First-principles data

* amorphous oxide with a metal composition of In:Ga:Zn = 2:3:1, random atom, non-defective: r²SCAN ΔSCF (remark: not checked against measurements; a learned potential made the glass) core-level Zn 2p binding-energy shift (relative to its element's mean in the defect-free film, mean over 4 sites) 0.17 eV, core-level Zn 2p binding-energy shift (relative to its element's mean in the defect-free film, lowest of 4 sites) -0.04 eV, core-level Zn 2p binding-energy shift (relative to its element's mean in the defect-free film, highest of 4 sites) 0.41 eV, scatter (1σ) of the core-level Zn 2p binding-energy shift (over 4 sites) 0.19 eV
* second intermediate in the aqueous cleavage of the Si-Si bond of SiH2(OH)-Si(SiH3)(GeH3)2 (a cluster model of SiGe) by HF2⁻, 3 further explicit waters, etchant at 1 mol/L, associative path; at this point: with the bond broken and a new group on the center: ωB97M-V/SMD//B3LYP-D4 intrinsic atomic orbital charge on the central Si 1.44 e, intrinsic atomic orbital charge on the leaving Si -0.42 e, Si-F Wiberg bond order (new bond) 0.61
* monoclinic (P21/c) HfO2 with N on 3.12% of the anion sites and compensating vacancies on 1.56% of the O sites, clamped to the polar phase's (111) plane at -2% biaxial strain, in its own lowest orientation, Hf32O61N2 cell: r²SCAN+rVV10 (remark: the monoclinic phase is strongly distorted) volume per cation site 34.14 Å³, mean in-plane stress (positive if tensile) -3.6 GPa
* tetragonal (P42/nmc) phase of ZrO2 doped with Al on 6.25% of cation sites, with 1.56% of the O sites vacant for charge compensation, in-plane cell vectors of the polar phase's (111) plane scaled by +2% biaxial strain, own orientation of lowest energy, one special quasi-random Zr30Al2O63 cell: r²SCAN+rVV10 (remark: the tetragonal cell is distorted, and is tetragonal only on average) effective coordination number of Al 4.3, mean bond length of Al 1.850 Å, effective coordination number of Zr 6.3, mean bond length of Zr 2.137 Å, effective coordination number of O 3.1, mean bond length of O 2.111 Å